We ran ωB97M-V/SMD//B3LYP-D4 on the first intermediate in the aqueous cleavage of the Si-N bond of Si(NH2)3-N(CH3)SiH3 (a cluster model of SiCN) by F⁻ (3 further explicit waters, etchant at 1 mol/L, associative path; at this point: adduct) and found that its Si-N Wiberg bond order (bond to the leaving group) is 0.70, its intrinsic atomic orbital charge on the central Si is 1.73 e, its intrinsic atomic orbital charge on the leaving N is -1.00 e and its Si-F Wiberg bond order (new bond) is 0.38. When the fourth transition state in the aqueous cleavage of the Si-N bond of SiF3-N(SiH3)2 (a cluster model of silicon nitride) by two HF (3 further explicit waters, etchant at 1 mol/L, its parts already together, associative path; at this point: Si-N breaks and 2 H transfers) is calculated with ωB97M-V/SMD//B3LYP-D4, the Si-N Wiberg bond order (bond to the leaving group) is 0.07, the intrinsic atomic orbital charge on the central Si is 2.04 e and the intrinsic atomic orbital charge on the leaving N is -1.16 e. When the third transition state in the aqueous cleavage of the Si-N bond of Si(NH2)3-NHSiH3 (a cluster model of silicon nitride) by F⁻ (3 further explicit waters, etchant at 1 mol/L, associative path; at this point: Si-N breaks) is calculated with ωB97M-V/SMD//B3LYP-D4, the Si-N Wiberg bond order (bond to the leaving group) is 0.21, the intrinsic atomic orbital charge on the central Si is 1.80 e and the intrinsic atomic orbital charge on the leaving N is -0.99 e. We ran ωB97M-V/SMD//B3LYP-D4 on the first transition state in the aqueous cleavage of the Si-N bond of Si(OH)2-NH in the ring Si(OH)2NH(SiH2NH)3 (a cluster model of silicon nitride) by F⁻ (3 further explicit waters, etchant at 1 mol/L, associative path; at this point: Si-F forms) and found that its Si-N Wiberg bond order (bond to the leaving group) is 0.73, its intrinsic atomic orbital charge on the central Si is 1.82 e, its intrinsic atomic orbital charge on the leaving N is -1.19 e and its Si-F Wiberg bond order (forming bond) is 0.13. We ran ωB97M-V/SMD//B3LYP-D4 on the second intermediate in the aqueous cleavage of the Si-N bond of Si(NH2)3-N(CH3)SiH3 (a cluster model of SiCN) by HF with H3O⁺ (3 further explicit waters, etchant at 1 mol/L, its parts already together, associative path; at this point: adduct) and found that its Si-N Wiberg bond order (bond to the leaving group) is 0.68, its intrinsic atomic orbital charge on the central Si is 1.75 e and its intrinsic atomic orbital charge on the leaving N is -1.02 e. When the second transition state in the aqueous cleavage of the Si-N bond of SiH3-NHSiH3 (a cluster model of hydrogen-rich nitride or polysilazane) by F⁻ (3 further explicit waters, etchant at 1 mol/L, associative path; at this point: H transfer) is calculated with ωB97M-V/SMD//B3LYP-D4, the Si-N Wiberg bond order (bond to the leaving group) is 0.47, the intrinsic atomic orbital charge on the central Si is 0.99 e and the intrinsic atomic orbital charge on the leaving N is -1.04 e. We ran ωB97M-V/SMD//B3LYP-D4 on the third intermediate in the aqueous cleavage of the Si-N bond of Si(NH2)3-N(SiH3)2 (a cluster model of silicon nitride) by HF with acetic acid (3 further explicit waters, etchant at 1 mol/L, its parts already together, associative path; at this point: adduct) and found that its Si-N Wiberg bond order (bond to the leaving group) is 0.62, its intrinsic atomic orbital charge on the central Si is 1.74 e and its intrinsic atomic orbital charge on the leaving N is -1.32 e. When the transition state in the aqueous cleavage of the Si-N bond of Si(CH3)3-NHSiH3 (a cluster model of SiCN) by F⁻ (3 further explicit waters, etchant at 1 mol/L, direct path with no adduct; at this point: Si-F forms, Si-N breaks and H transfer) is calculated with ωB97M-V/SMD//B3LYP-D4, the Si-N Wiberg bond order (bond to the leaving group) is 0.44, the intrinsic atomic orbital charge on the central Si is 1.52 e, the intrinsic atomic orbital charge on the leaving N is -1.05 e and the Si-F Wiberg bond order (forming bond) is 0.35. We ran ωB97M-V/SMD//B3LYP-D4 on the fourth intermediate in the aqueous cleavage of the Si-N bond of Si(NHSiH3)3-NH2 (a cluster model of silicon nitride) by HF with H3PO4 (3 further explicit waters, etchant at 1 mol/L, its parts already together, associative path; at this point: adduct) and found that its Si-N Wiberg bond order (bond to the leaving group) is 0.46, its intrinsic atomic orbital charge on the central Si is 1.76 e, its intrinsic atomic orbital charge on the leaving N is -0.77 e and its Si-F Wiberg bond order (new bond) is 0.45. We ran ωB97M-V/SMD//B3LYP-D4 on the first saddle point on the reaction path for Si–N bond breaking by water with H2SO4 assistance in the water-solvated SiN_x model cluster Si(NH2)3-NH2 (3 further explicit waters, etchant at 1 mol/L, its parts already together, associative path; at this point: Si-O forms) and found that its Si-N Wiberg bond order (bond to the leaving group) is 0.59, its intrinsic atomic orbital charge on the central Si is 1.78 e, its intrinsic atomic orbital charge on the leaving N is -0.79 e and its Si-O Wiberg bond order (forming bond) is 0.07. When the first intermediate in the aqueous cleavage of the Si-N bond of Si(NHSiH3)2F-NHSiH3 (a cluster model of silicon nitride) by HF with acetic acid (3 further explicit waters, etchant at 1 mol/L, its parts already together, associative path; at this point: adduct) is calculated with ωB97M-V/SMD//B3LYP-D4, the Si-N Wiberg bond order (bond to the leaving group) is 0.75, the intrinsic atomic orbital charge on the central Si is 1.82 e and the intrinsic atomic orbital charge on the leaving N is -1.18 e. When the first transition state in the aqueous cleavage of the Si-N bond of Si(OH)2-NH in the ring Si(OH)2NH(SiH2NH) (a cluster model of silicon nitride) by HF2⁻ (3 further explicit waters, etchant at 1 mol/L, associative path; at this point: Si-F forms) is calculated with ωB97M-V/SMD//B3LYP-D4, the Si-N Wiberg bond order (bond to the leaving group) is 0.56, the intrinsic atomic orbital charge on the central Si is 1.86 e, the intrinsic atomic orbital charge on the leaving N is -0.99 e and the Si-F Wiberg bond order (forming bond) is 0.12. When the first transition state in the aqueous cleavage of the Si-N bond of Si(OSiH3)(NH2)2-NHSiH3 (a cluster model of silicon oxynitride) by HF with H3O⁺ (3 further explicit waters, etchant at 1 mol/L, its parts already together, associative path; at this point: Si-F forms and H transfer) is calculated with ωB97M-V/SMD//B3LYP-D4, the Si-N Wiberg bond order (bond to the leaving group) is 0.83, the intrinsic atomic orbital charge on the central Si is 1.82 e, the intrinsic atomic orbital charge on the leaving N is -1.19 e and the Si-F Wiberg bond order (forming bond) is 0.14. When the third intermediate in the aqueous cleavage of the Si-N bond of Si(NH2)F2-N(SiH3)2 (a cluster model of silicon nitride) by OH⁻ (3 further explicit waters, etchant at 1 mol/L, associative path; at this point: adduct) is calculated with ωB97M-V/SMD//B3LYP-D4, the Si-N Wiberg bond order (bond to the leaving group) is 0.57, the intrinsic atomic orbital charge on the central Si is 1.84 e and the intrinsic atomic orbital charge on the leaving N is -1.32 e. When the first transition state in the aqueous cleavage of the Si-N bond of Si(NH2)(OH)2-N(SiH3)2 (a cluster model of silicon nitride) by acid hydrolysis with H3O⁺ (3 further explicit waters, etchant at 1 mol/L, associative path; at this point: Si-O forms) is calculated with ωB97M-V/SMD//B3LYP-D4, the Si-N Wiberg bond order (bond to the leaving group) is 0.76, the intrinsic atomic orbital charge on the central Si is 1.85 e, the intrinsic atomic orbital charge on the leaving N is -1.34 e and the Si-O Wiberg bond order (forming bond) is 0.12. When the fourth intermediate in the aqueous cleavage of the Si-N bond of Si(NH2)3-NH2 (a cluster model of silicon nitride) by water (helped by HF) (3 further explicit waters, etchant at 1 mol/L, associative path; at this point: adduct) is calculated with ωB97M-V/SMD//B3LYP-D4, the Si-N Wiberg bond order (bond to the leaving group) is 0.69, the intrinsic atomic orbital charge on the central Si is 1.73 e, the intrinsic atomic orbital charge on the leaving N is -0.99 e and the Si-O Wiberg bond order (new bond) is 0.58. When the second transition state in the aqueous cleavage of the Si-N bond of Si(NH2)3-NHSiH3 (a cluster model of silicon nitride) by water (helped by NH4⁺) (3 further explicit waters, etchant at 1 mol/L, associative path; at this point: H transfer) is calculated with ωB97M-V/SMD//B3LYP-D4, the Si-N Wiberg bond order (bond to the leaving group) is 0.72, the intrinsic atomic orbital charge on the central Si is 1.72 e and the intrinsic atomic orbital charge on the leaving N is -1.16 e. When the third transition state in the aqueous cleavage of the Si-N bond of SiH2(NH2)-NHSiH3 (a cluster model of hydrogen-rich nitride or polysilazane) by water (3 further explicit waters, in pure water, associative path; at this point: H transfer) is calculated with ωB97M-V/SMD//B3LYP-D4, the Si-N Wiberg bond order (bond to the leaving group) is 0.36, the intrinsic atomic orbital charge on the central Si is 1.27 e and the intrinsic atomic orbital charge on the leaving N is -0.94 e. When the fourth intermediate in the aqueous cleavage of the Si-N bond of Si(NH2)3-NHSi(OH)3 (a cluster model of silicon nitride) by water (helped by H3PO4) (3 further explicit waters, etchant at 1 mol/L, associative path; at this point: adduct) is calculated with ωB97M-V/SMD//B3LYP-D4, the Si-N Wiberg bond order (bond to the leaving group) is 0.69, the intrinsic atomic orbital charge on the central Si is 1.72 e and the intrinsic atomic orbital charge on the leaving N is -1.22 e. When the first transition state in the aqueous cleavage of the Si-N bond of Si(OH)3-N(SiH3)2 (a cluster model of silicon nitride) by acid hydrolysis with H3O⁺ (3 further explicit waters, etchant at 1 mol/L, associative path; at this point: Si-O forms) is calculated with ωB97M-V/SMD//B3LYP-D4, the Si-N Wiberg bond order (bond to the leaving group) is 0.51, the intrinsic atomic orbital charge on the central Si is 1.86 e, the intrinsic atomic orbital charge on the leaving N is -1.09 e and the Si-O Wiberg bond order (forming bond) is 0.18. We ran ωB97M-V/SMD//B3LYP-D4 on the first intermediate (IM1) in the aqueous reaction of the H2PO4⁻ ion with Si(NH2)2F-NHSiH3 (silicon nitride cluster model, Si-N cleavage) (3 further explicit waters, etchant at 1 mol/L, associative path; at this point: adduct) and found that its Si-N Wiberg bond order (bond to the leaving group) is 0.77, its intrinsic atomic orbital charge on the central Si is 1.81 e, its intrinsic atomic orbital charge on the leaving N is -1.18 e and its Si-O Wiberg bond order (new bond) is 0.63. We ran ωB97M-V/SMD//B3LYP-D4 on the seventh transition state in the aqueous cleavage of the Si-N bond of Si(NH2)2F-NHSiH3 (a cluster model of silicon nitride) by water (helped by H2PO4⁻) (3 further explicit waters, etchant at 1 mol/L, associative path; at this point: H transfer) and found that its Si-N Wiberg bond order (bond to the leaving group) is 0.55, its intrinsic atomic orbital charge on the central Si is 1.79 e and its intrinsic atomic orbital charge on the leaving N is -1.06 e. We ran ωB97M-V/SMD//B3LYP-D4 on the first transition state for Si-N bond cleavage in the silicon nitride cluster model Si(NHSiH3)2(OH)-NHSiH3 by H2SO4 in water (3 further explicit waters, etchant at 1 mol/L, its parts already together, associative path; at this point: Si-O forms) and found that its Si-N Wiberg bond order (bond to the leaving group) is 0.80, its intrinsic atomic orbital charge on the central Si is 1.76 e, its intrinsic atomic orbital charge on the leaving N is -1.18 e and its Si-O Wiberg bond order (forming bond) is 0.20. When the first transition state for Si-N bond cleavage in the silicon nitride cluster model Si(NH2)2F-NHSiH3 by HF in water (4 further explicit waters, etchant at 1 mol/L, associative path; at this point: Si-F forms) is calculated with ωB97M-V/SMD//B3LYP-D4, the Si-N Wiberg bond order (bond to the leaving group) is 0.83, the intrinsic atomic orbital charge on the central Si is 1.89 e, the intrinsic atomic orbital charge on the leaving N is -1.20 e and the Si-F Wiberg bond order (forming bond) is 0.07. When the intermediate in the aqueous cleavage of the Si-N bond of Si(NHSiH3)(NH2)2-NH2 (a cluster model of silicon nitride) by HF (3 further explicit waters, etchant at 1 mol/L, associative path; at this point: adduct) is calculated with ωB97M-V/SMD//B3LYP-D4, the Si-N Wiberg bond order (bond to the leaving group) is 0.42, the intrinsic atomic orbital charge on the central Si is 1.77 e, the intrinsic atomic orbital charge on the leaving N is -0.78 e and the Si-F Wiberg bond order (new bond) is 0.47. We ran ωB97M-V/SMD//B3LYP-D4 on the first intermediate in the aqueous cleavage of the Si-N bond of SiF3-NHSiH3 (a cluster model of silicon nitride) by acetic acid (3 further explicit waters, etchant at 1 mol/L, associative path; at this point: adduct) and found that its Si-N Wiberg bond order (bond to the leaving group) is 0.80, its intrinsic atomic orbital charge on the central Si is 1.98 e, its intrinsic atomic orbital charge on the leaving N is -1.20 e and its Si-O Wiberg bond order (new bond) is 0.56. We ran ωB97M-V/SMD//B3LYP-D4 on the second transition state in the aqueous cleavage of the Si-N bond of Si(CH2SiH3)(OH)2-NHSiH3 (a cluster model of SiCN) by water (helped by H3PO4) (3 further explicit waters, etchant at 1 mol/L, associative path; at this point: H transfer) and found that its Si-N Wiberg bond order (bond to the leaving group) is 0.37, its intrinsic atomic orbital charge on the central Si is 1.74 e and its intrinsic atomic orbital charge on the leaving N is -0.94 e. We ran ωB97M-V/SMD//B3LYP-D4 on the third transition state in the aqueous cleavage of the Si-N bond of Si(NH2)3-NH2 (a cluster model of silicon nitride) by HF with acetic acid (3 further explicit waters, etchant at 1 mol/L, its parts already together, associative path; at this point: Si-O forms) and found that its Si-N Wiberg bond order (bond to the leaving group) is 0.48, its intrinsic atomic orbital charge on the central Si is 1.80 e, its intrinsic atomic orbital charge on the leaving N is -0.77 e and its Si-O Wiberg bond order (forming bond) is 0.07. We ran ωB97M-V/SMD//B3LYP-D4 on the fifth transition state in the aqueous cleavage of the Si-N bond of Si(NH2)F2-NHSiH3 (a cluster model of silicon nitride) by F⁻ (3 further explicit waters, etchant at 1 mol/L, associative path; at this point: H transfer) and found that its Si-N Wiberg bond order (bond to the leaving group) is 0.50, its intrinsic atomic orbital charge on the central Si is 1.90 e and its intrinsic atomic orbital charge on the leaving N is -1.03 e. We ran ωB97M-V/SMD//B3LYP-D4 on the fifth intermediate in the aqueous cleavage of the Si-N bond of Si(OSiH3)(NH2)2-NHSiH3 (a cluster model of silicon oxynitride) by water (helped by H3PO4) (3 further explicit waters, etchant at 1 mol/L, associative path; at this point: adduct) and found that its Si-N Wiberg bond order (bond to the leaving group) is 0.79, its intrinsic atomic orbital charge on the central Si is 1.79 e and its intrinsic atomic orbital charge on the leaving N is -1.18 e. When the first transition state in the aqueous cleavage of the Si-N bond of SiH(OH)2-NHSiH3 (a cluster model of silicon nitride) by acid hydrolysis with H3O⁺ (3 further explicit waters, etchant at 1 mol/L, associative path; at this point: Si-O forms) is calculated with ωB97M-V/SMD//B3LYP-D4 (remark: the vibrations don't confirm a saddle), the Si-N Wiberg bond order (bond to the leaving group) is 0.50, the intrinsic atomic orbital charge on the central Si is 1.62 e, the intrinsic atomic orbital charge on the leaving N is -0.94 e and the Si-O Wiberg bond order (forming bond) is 0.15. We ran ωB97M-V/SMD//B3LYP-D4 on the first intermediate (IM1) in the aqueous reaction of the OH⁻ ion with Si(NH2)F2-NH2 (silicon nitride cluster model, Si-N cleavage) (3 further explicit waters, etchant at 1 mol/L, associative path; at this point: adduct) and found that its Si-N Wiberg bond order (bond to the leaving group) is 0.72, its intrinsic atomic orbital charge on the central Si is 1.87 e, its intrinsic atomic orbital charge on the leaving N is -1.01 e and its Si-O Wiberg bond order (new bond) is 0.69.